Simulation summary

hybrid DFT (HSE06) gives RbO₄Br in Pnma a lattice constant a of 9.464 Å, a lattice constant b of 6.210 Å, a lattice constant c of 7.854 Å, a density of 3.301 g/cm³, a mean distance to the nearest neighbour of 1.839 Å and a shortest distance between two atoms of 1.604 Å. In experiments on it, the density is 3.68 g/cm³ (298 K).

HSE12s+SOC predicts that neutral antisite Au on the Al sublattice (5-fold site) in BaAuAl₆ in P4/mmm (32 atoms/cell) has a density of states within about 0.4 eV of the Fermi level of 0.236 states/eV per atom.

rVV10 gives YHSe2 in P21/m a lowest optical phonon at the zone centre (negative if imaginary) of 37.20 cm⁻¹.

HISS gives TaRh₂ in I4₁/amd a density of states within about 0.4 eV of the Fermi level of 0.360 states/eV per atom.